Computed values

compound	symmetry	method	formation energy [eV per atom]
Sr3MgIrO6	R-3c	r2SCAN	-2.50